According to rev-vdW-DF2, CH3C(O)NC(ads) on Co(0001) has a shortest bond from adsorbate C to surface Co of 1.90 Å, a shortest bond from adsorbate O to surface Co of 1.94 Å, a longest C-N bond length within the adsorbate of 1.34 Å, a C-C bond length within the adsorbate of 1.50 Å, a longest C-H bond length within the adsorbate of 1.10 Å and a C-O bond length within the adsorbate of 1.28 Å.